| Crystal | Space group | System | Functional | Remark | Density of states N(E) averaged over approximately EF ± 0.4 eV [states/eV per atom] |
|---|---|---|---|---|---|
| monoclinic ordered Ge0.5Si5.5C | Cm, monoclinic | neutral antisite Si on the C sublattice (site 2 of 2), 28 atoms/cell | HSE06 hybrid DFT | - | 0.017 |
| cubic ordered Ta0.5Nb0.5W | F-43m, cubic | Pb at the Nb position, substituted fraction x = 1/8 | MS0 | doubtful | 0.681 |